First-principles data

Si0.5Ge0.5(100)(2×1) with two H per dimer (one on each atom), etch step (*Ge)(*GeH)(*Si)SiH + H2O(g) → (*GeH)(*Si)SiH(OH) + *GeH (H2O breaking the Si-Ge back bond), Si site, nearest neighbors before the step: H 1.49 Å, Si 2.36 Å, Ge 2.40 Å, Ge 2.45 Å, bond broken: 2.40 Å, cell area: 1.22 nm² by HSE06-D3(BJ)//r2SCAN+rVV10 (remark: not checked against measurements; one random arrangement of the alloy) => E_ads of the reactant (negative if bound) -0.24 eV, reaction energy ΔEr (product relative to isolated reactants) 0.19 eV, reaction energy at the most favourable site found (product relative to separated reactants) 0.14 eV
2×1-reconstructed clean Ge(001) surface at +1.5% biaxial in-plane strain, reaction SiH2Cl2(g) → SiHCl2* + H* (dissociative adsorption) at the two atoms of one dimer (bare Ge and bare Ge), periodic surface cell, 2.64 nm² by r2SCAN+rVV10 (remark: not checked against measurements) => reactant adsorption energy (negative if bound) -0.43 eV, ΔE_rxn from the separated reactants to the product -1.69 eV
Si(100)-(2×1):F with one F on each dimer atom, etch step (*Si)2(*SiF)Si• + PF5(g) → (*Si)2(*SiF)SiF + PF4(g) (the dangling bond taking F from PF5), 1.18 nm^2 surface supercell by r2SCAN+rVV10 (remark: not checked against measurements; the path was followed in a higher electronic state) => reactant adsorption energy before reaction (negative means binding) -0.34 eV
amorphous InGaZnO4 with 6.9 OH/nm², reaction O-SiH2(NEt2)* + H2O → O-SiH2(OH)* + HNEt2 (co-reactant's ligand exchange; following O-H* + SiH2(NEt2)2 → O-SiH2(NEt2)* + HNEt2; the grafted Si is bonded to one O of the surface), periodic surface cell, 1.16 nm² by HSE06-D3(BJ)//r2SCAN+rVV10 (remark: not checked against measurements; one patch of a glass that a learned potential made) => reactant adsorption energy (negative if bound) -0.80 eV, reaction energy ΔE, separated reactants → separated products -0.19 eV, energy of reaction from isolated reactants to isolated products, at the best site identified -0.40 eV, energy of the adsorbed products relative to the separated reactants, before desorption -1.00 eV, E_des of the gaseous product 0.80 eV
hydroxylated (101) surface of α-cristobalite SiO2 with 4.9 single silanol groups nm⁻², etch step (*O)3Si(OH) + HBr(g) → (*O)3SiBr + H2O(g) (HBr replacing OH), 1.63 nm^2 surface supercell by ωB97M-V//r2SCAN+rVV10 with a CCSD(T) cluster correction (remark: not checked against measurements) => reactant adsorption energy before reaction (negative means binding) -0.26 eV, overall reaction energy, separated reactants to separated products 0.39 eV, ΔE from separated reactants to adsorbed products, prior to desorption -0.18 eV, desorption energy (E_des) of the gas-phase product 0.57 eV
β-Ga2O3(010) without adsorbates, reaction SiMe3(NMe2) → SiMe3* + NMe2* (dissociative adsorption), periodic surface cell, 1.37 nm² by rev-vdW-DF2//r2SCAN+rVV10 (remark: not checked against measurements) => reactant adsorption energy (negative if bound) -1.76 eV, ΔE_rxn from the separated reactants to the product -3.01 eV
hydroxylated ZnO (wurtzite) (0001), 5.6 bridging OH/nm^2, reaction O-H* + MoO2Cl2 → O-MoO2Cl* + HCl (first ligand exchange), periodic surface cell, 1.08 nm² by ωB97M-V//r2SCAN+rVV10 (remark: not checked against measurements; a more strongly bound state lies off this path; other bonds change too; the polar slab has an unscreened field) => reactant adsorption energy (negative if bound) -3.04 eV
clean Si(001)-2×1, with one Ga atom just under the site, reaction SiH2Cl2(g) → SiHCl2* + H* (dissociative adsorption) at the two atoms of one dimer (bare Si and bare Si), 2.36 nm² cell by HSE06-D3(BJ)//r2SCAN+rVV10 (remark: not checked against measurements) => reactant adsorption energy (negative if bound) -0.52 eV, ΔE_rxn from the separated reactants to the product -2.60 eV
fluorinated α-Al2O3(0001), with 15.3 bridging F per nm², etch step *AlF3 + HCl(g) → *AlF3-Cl + H (on 1 O) (HCl splitting its H-Cl bond), 1.37 nm^2 surface supercell by ωB97M-V//r2SCAN+rVV10 (remark: not checked against measurements) => reactant adsorption energy before reaction (negative means binding) -0.15 eV
H-covered AlN(000-1) surface, reaction Ga(CH3)3(g) + H* → Ga(CH3)2* + CH4(g) (exchange with a surface group; the molecule's C atom bonds to the surface group's H atom, and the rest of the molecule stays on the surface) at a surface N atom, 0.75 ML H coverage, 1.00 nm² surface cell by r2SCAN+rVV10 (remark: not checked against measurements) => reactant adsorption energy (negative if bound) -1.73 eV, reaction energy ΔE, separated reactants → separated products -1.02 eV, energy of the adsorbed products relative to the separated reactants, before desorption -0.93 eV
β-Si3N4(0001) with 6.0 × 10¹⁴ NH2/cm² and 6.0 × 10¹⁴ NH/cm², etch step (*N)2(*NH)SiF + NH3(g) → (*N)2SiF(NH2)···*NH2 (NH3 adding across the Si-N back bond (to *NH)), supercell cross-section 1.50 nm² by HSE06-D3(BJ)//r2SCAN+rVV10 with a ωB97M-V cluster correction (remark: not checked against measurements) => E_ads of the reactant (negative if bound) -0.33 eV, reaction energy ΔEr (product relative to isolated reactants) 1.36 eV
otherwise H-covered 4H-SiC(0001) with bilayer steps, reaction C2H4(g) → C2H4* (addition to dangling bonds; one C atom bonds to each site) at an atom of a step's edge and a top atom bonded to it (bare C and bare Si), 2.62 nm² cell by ωB97M-V//r2SCAN+rVV10 (remark: not checked against measurements) => reactant adsorption energy (negative if bound) -0.70 eV, ΔE_rxn from the separated reactants to the product -2.62 eV
otherwise H-covered Ge(001)-2×1, reaction Si2H6(g) → SiH3* + SiH3* (dissociative adsorption; SiH3 goes to the Ge atom and SiH3 to the Sn atom) at the two atoms of one dimer (bare Ge and bare Sn), 2.56 nm² cell by RPBE//r2SCAN+rVV10 (remark: not checked against measurements) => reactant adsorption energy (negative if bound) 0.21 eV, ΔE_rxn from the separated reactants to the product -0.92 eV
β-phase ZrF4(100), ligand transfer F* + SiCl2(CH3)2 → Cl* + SiFCl(CH3)2, which hands Cl to a top Zr atom (originally bonded to 6 F), 1.54 nm^2 surface supercell by r2SCAN+rVV10 (remark: not checked against measurements) => reactant adsorption energy before reaction (negative means binding) -0.89 eV, overall reaction energy, separated reactants to separated products -0.22 eV, ΔE from separated reactants to adsorbed products, prior to desorption -0.91 eV, desorption energy (E_des) of the gas-phase product 0.69 eV
stepped Si(001)-2x1:H surface, SB steps, no rebonding at the edge, reaction Cl(g) + H* → HCl(g) (abstraction by a radical) at a surface Si atom at a step's edge, periodic surface cell, 4.73 nm² by HSE06-D3(BJ)//r2SCAN+rVV10 (remark: not checked against measurements; an electron probably moves on adsorption; other bonds change too; the surface has already gained unpaired spins) => reactant adsorption energy (negative if bound) -1.88 eV